r2SCAN+rVV10 predicts that the band of the Mo-O stretch of O bonded to Mo and Si (one mode per cell) at the reacting site after the step MoO2Cl2 → MoO2Cl* + Cl* on adsorbate-free Si(100) with tilted dimers in a p(2×2) arrangement (simulation cell of 1.2 nm²) (remark: the product may have lower forms) has an average length of the stretching bonds of 1.912 Å and a k_∥ (Cartesian, interatomic, along the bond) of 16.9 eV/Å².